Task: estimate the PET-OMat-S (machine-learned potential) result for orthorhombic Nb2Mo3Co3 (space group Amm2, #38).
Answer: formation energy 0.18 eV per atom

In the lab, Al2O3 (Pna21) shows a formation enthalpy of -1662 kJ/mol (κ, 298.15 K).
Task: estimate the MACE-MPA-0 (machine-learned potential) result for kappa-alumina.
Answer: formation energy -3.15 eV per atom

Q: What does PET-OMat-S (machine-learned potential) give for TiWCo3Ni3 (space group Pmm2)?
A: The formation energy is -0.22 eV per atom.

Q: What does PET-OMat-S (machine-learned potential) give for gamma-lithium thiophosphate?
A: The formation energy is -0.96 eV per atom.

Task: estimate the PBEsol result for MnFeCo6 (space group P4/mmm) (remark: doubtful).
Answer: formation energy 0.03 eV per atom

Q: What does LDA give for trigonal Zn3SeTe2 (space group P3m1, #156) (remark: doubtful: it includes the strain energy of another functional's geometry)?
A: The formation energy is -0.47 eV per atom.

Q: What does PBE give for CuPt (space group Pm-3m)?
A: The formation energy is -0.10 eV per atom.

Experimentally, ZnSiO3 (phase not stated) has a formation enthalpy of -1260 kJ/mol (298 K).
Task: estimate the SevenNet-l3i5+D3(BJ) (machine-learned potential) result for orthorhombic ZnSiO3 (zinc metasilicate) (space group Imm2, #44).
Answer: formation energy -2.14 eV per atom

Q: What does PBE give for monoclinic Y2GeSiO7 (space group Cm, #8)?
A: The formation energy is -2.90 eV per atom.

Q: What does PBE give for trigonal WVS3Se (space group P3m1, #156) (remark: doubtful: it includes the strain energy of another functional's geometry)?
A: The formation energy is -0.83 eV per atom.

Q: What does PBE give for cubic Cs2CuGaCl6 (space group Fm-3m, #225)?
A: The formation energy is -1.36 eV per atom.

Task: estimate the PET-OMat-S (machine-learned potential) result for trigonal ordered Ga0.5Al0.5Sb (space group P3m1, #156).
Answer: formation energy -0.14 eV per atom

Task: estimate the PET-OMat-S (machine-learned potential) result for monoclinic CdMnS2 (space group C2/m, #12).
Answer: formation energy -0.49 eV per atom

Task: estimate the PBE result for tetragonal Ca2AuScO4 (space group P4/mmm, #123).
Answer: formation energy -2.13 eV per atom

Q: What does PBE give for hexagonal TmFe4B (space group P6/mmm, #191)?
A: The formation energy is -0.26 eV per atom.

Task: estimate the LDA result for Cs2CuScCl6 (space group P-3m1) (remark: doubtful: it includes the strain energy of another functional's geometry).
Answer: formation energy -1.99 eV per atom

As measured, WSi2 (I4/mmm) has a formation enthalpy of -92 kJ/mol, or -0.318 eV/atom (MoSi2-type, C11b, 298 K).
Task: estimate the PBEsol result for α-tungsten disilicide.
Answer: formation energy -0.44 eV per atom

Q: What does MACE-MPA-0 (machine-learned potential) give for Hf2VCN2 (space group I4mm) (remark: not the ground state)?
A: The formation energy is -1.27 eV per atom.

Q: What does PET-OMat-S (machine-learned potential) give for tetragonal YCoPb5 (space group P4/mmm, #123)?
A: The formation energy is 0.00 eV per atom.

Task: estimate the PBE result for rhombohedral YGa2AlO6 (space group R3, #146) (remark: doubtful: it includes the strain energy of another functional's geometry).
Answer: formation energy -2.45 eV per atom

Q: What does WC give for hexagonal BeHfSi (space group P6_3/mmc, #194)?
A: The formation energy is -0.69 eV per atom.

Q: What does PBE+D3 give for rhombohedral ordered AlSe0.5S0.5 (space group R3m, #160)?
A: The formation energy is -0.83 eV per atom.

Task: estimate the PBE result for pyrite iridium ditelluride (remark: doubtful: it includes the strain energy of another functional's geometry).
Answer: formation energy -0.14 eV per atom

As measured, TiO2 (P42/mnm) has a formation enthalpy of -218 kcal/mol (rutile, 298 K).
Q: What does WC give for rutile titanium dioxide (remark: doubtful: it includes the strain energy of another functional's geometry)?
A: The formation energy is -3.09 eV per atom.